r2SCAN predicts that monoclinic Mo$_2$RhNi$_8$ (space group C2/m) has a ⟨d⟩ from the Mo site to its 12 NNs of 2.547 Å.
HSE06 predicts that rhombohedral Cd$_7$BeS$_7$Se (space group R3m) has a theoretical E$_g$^dir of 2.180 eV.
PBEsol gives orthorhombic Mg$_2$Cd$_2$S$_3$Se (space group Amm2) a volume per atom of 24.5 A^3/atom.
PBEsol gives monoclinic WV$_3$O$_8$ (space group P2/m) ([010], [001] shear strain component = +1.2%) a net magnetization of 0.34 μB/atom.
PET-OMAD-S (machine-learned potential) predicts that monoclinic ordered Hf$_{0.5}$Zr$_{0.5}$N (space group C2/m) (remark: without LO-TO splitting) has a top zone-centre optical mode of 557 cm-1.
vdW-DF-C09 predicts that Ba2Sr2SiGe (space group P-4m2) has a modulus of rigidity (Hill average) of 11.15 GPa, a polycrystalline Young's modulus (Hill) of 29.53 GPa, a C$_{11}$ of 42.61 GPa, a C$_{12}$ of 29.60 GPa and a C$_{13}$ of 12.34 GPa.
MS1 predicts that tetragonal In$_2$GaBP$_4$ (space group I-42m) (in the In$_2$GaBAs$_4$ lattice) has a theoretical bandgap of 0.69 eV.
OFR2 predicts that tetragonal ordered YSe$_{0.8}$S$_{0.2}$ (space group I4/mmm) has a theoretical bandgap of 0.00 eV.